Simulation summary

Task: estimate the r2SCAN+rVV10 result for a neutral Sb atom on N's site in GaN(0001)-2×2, N adatom structure, H-covered (1.05 nm² cell) (remark: includes a rearrangement of the surface).
Answer: mean length of the Sb atom's bonds to the host (in an adatom's place) 2.70 Å, mean length of the Sb atom's bonds to the host (in the second atomic layer) 2.59 Å and mean length of the Sb atom's bonds to the host (in the fourth atomic layer) 2.55 Å